First-principles data

non-crystalline In-Ga oxide of metal composition In:Ga = 1:1, O atom (bonded to 2 In and 1 Ga at 1.95 to 2.07 Å), sample 1, generated by quenching, no defect introduced / LAK on r2SCAN geometries (remark: such values missed their lab check; a learned potential made the glass) / ¹⁷O quadrupole coupling constant (C_Q) 5.20 MHz
amorphous indium gallium zinc oxide with an atomic ratio of In:Ga:Zn = 10:1:1, O atom (bonded to 3 In; to 3 In and 1 Zn without the defect; 1.62 Å from the defect) at an O vacancy (charge +2; the missing O was bonded to 3 In; nearest metals In at 2.3 Å, In at 2.3 Å, In at 2.5 Å, In at 3.1 Å and In at 3.2 Å) / r2SCAN (remark: such values missed their lab check; a learned potential made the glass; the sign means little, as η is near 1) / ¹⁷O quadrupole coupling constant (C_Q) 3.98 MHz / quadrupolar asymmetry parameter η$_{Q}$ 0.94